clean AlN(10-10), surface Al atom (bonded to 3 N, and to O of the adsorbate; level with the adsorbate-free surface's top heavy atom; Al-N 1.78 to 1.91 Å, Al-adsorbate O 1.82 Å) beside intact adsorbed Mo(CO)6, coverage 1.08 per nm²; HSE06 ΔSCF on r²SCAN+rVV10 geometries (remark: its lab check passed, but had no case like this; its calibration, in a metal, may not carry over; a bond of the surface opens); BE(Al 2p3/2) relative to E_vac of the surface prior to adsorption (single-line experimental calibration) 77.49 eV